[r2SCAN] K6Cu2O5 in C2/m: hole mass (along [101]) = 1.3 m_e
[r2SCAN+rVV10] Bi4MgTe7 in P-3m1: hole mass (in the ab plane) = 0.29 m_e, hole mass (along c) = 0.75 m_e
[r2SCAN+rVV10] SOF2 in P21/c: hole mass (along b) = 5.1 m_e, hole mass (at 11° from the normal to the bc plane) = 8.5 m_e, hole mass (at 11° from c) = 17 m_e
[r2SCAN] PdZnCdF6 in P-31c, no. 163: hole mass (in the ab plane) = 14 m_e
[r2SCAN] Rh5Ta4Sb5 in I-4, no. 82: hole mass (in the ab plane) = 2.6 m_e, hole mass (along c) = 0.73 m_e
[r2SCAN] CuHPO4 in R-3: hole mass (along c) = 5.3 m_e
[r2SCAN+rVV10] TcBaO4I in C2/m, no. 12: hole mass (along c) = 0.62 m_e
[r2SCAN] ZnPb2Si2O7 in P-421m, no. 113: hole mass (in the ab plane) = 2.9 m_e, hole mass (along c) = 9.0 m_e
[r2SCAN+rVV10] C5H5CuN3O6 in C2/c, no. 15: hole mass (at 3° from c) = 33 m_e
[r2SCAN] Cu3K3As2 in R-3m, no. 166: hole mass (in the ab plane) = 1.0 m_e, hole mass (along c) = 3.3 m_e
[r2SCAN+rVV10] C18H20Ag2N8 in P-1: hole mass (along a) = 2.1 m_e, hole mass (at 28° from the normal to the ac plane) = 36 m_e
[r2SCAN] Am4Zr3O12 in P-1: hole mass (at 8° from [01−1]) = 11 m_e, hole mass (at 22° from the normal to the bc plane) = 32 m_e
[r2SCAN+U+rVV10] CoCaRbCl5 in C2/c, no. 15: hole mass (at 5° from a) = 9.5 m_e, hole mass (along b) = 11 m_e, hole mass (at 5° from the normal to the ab plane) = 21 m_e
[r2SCAN] NaZnZr2F11 in C2/m: hole mass (along b) = 1.2 m_e, hole mass (along c) = 27 m_e
[r2SCAN+rVV10] NaSrI2Br in P21/m: hole mass (along b) = 1.7 m_e, hole mass (normal to the bc plane) = 2.0 m_e, hole mass (along c) = 31 m_e
[r2SCAN+rVV10] ZnAg2SiTe4 in I-42m, no. 121: hole mass (in the ab plane) = 0.48 m_e, hole mass (along c) = 0.48 m_e
[r2SCAN+rVV10] Ag2TmGdTe4 in Cmm2, no. 35: hole mass (along c) = 0.36 m_e, hole mass (along b) = 0.47 m_e, hole mass (along a) = 0.50 m_e
[r2SCAN] Cu5GdBa2S6 in C2/m, no. 12: hole mass (along b) = 0.52 m_e, hole mass (at 11° from the normal to the ab plane) = 1.8 m_e, hole mass (at 11° from a) = 3.6 m_e
[r2SCAN] ZrO2 in Pnma, no. 62: hole mass (along b) = 1.4 m_e, hole mass (along c) = 3.0 m_e, hole mass (along a) = 3.2 m_e
[r2SCAN] Nb2MgO6 in P42/mnm, no. 136: hole mass (in the ab plane) = 1.8 m_e, hole mass (along c) = 2.5 m_e
[r2SCAN+U+rVV10] TiCs2I4 in Fmmm, no. 69: hole mass (along b) = 2.0 m_e, hole mass (along a) = 4.1 m_e
[r2SCAN+rVV10] TeF6 in Pnma: hole mass (along b) = 7.7 m_e, hole mass (along c) = 17 m_e, hole mass (along a) = 25 m_e
[r2SCAN+rVV10] C9H16O in P31, no. 144: hole mass (in the ab plane) = 16 m_e, hole mass (along c) = 28 m_e
[r2SCAN+rVV10] C4H6ClN3Zn in P21/c: hole mass (along c) = 5.0 m_e, hole mass (normal to the bc plane) = 49 m_e, hole mass (along b) = 49 m_e
[r2SCAN] SrY2F8 in C2/m: hole mass (at 15° from [10−1]) = 3.7 m_e, hole mass (along b) = 12 m_e, hole mass (at 13° from [101]) = 18 m_e
[r2SCAN] In2GeF6 in P-3m1, no. 164: hole mass (in the ab plane) = 2.4 m_e, hole mass (along c) = 9.7 m_e
[r2SCAN+rVV10] Ga2SeS in P-3m1, no. 164: hole mass (in the ab plane) = 2.1 m_e, hole mass (along c) = 0.18 m_e
[r2SCAN+U] Sr2MnWO6 in P21/c: hole mass (at 6° from c) = 3.3 m_e, hole mass (along b) = 6.5 m_e, hole mass (at 6° from the normal to the bc plane) = 42 m_e
[r2SCAN+U] FeMnYO5 in Pbam, no. 55: hole mass (along b) = 0.59 m_e, hole mass (along c) = 2.4 m_e, hole mass (along a) = 4.0 m_e
[r2SCAN] thortveitite-type Sc2Ge2O7: hole mass (at 2° from a) = 4.1 m_e, hole mass (at 2° from the normal to the ab plane) = 8.7 m_e, hole mass (along b) = 10 m_e
[r2SCAN] Fr2AsOF5 in I4mm: hole mass (in the ab plane) = 2.5 m_e, hole mass (along c) = 21 m_e
[r2SCAN+rVV10] IrCsHBr6 in P1, no. 1: hole mass (at 4° from a) = 2.8 m_e, hole mass (at 7° from the normal to the ac plane) = 4.7 m_e, hole mass (at 8° from c) = 7.9 m_e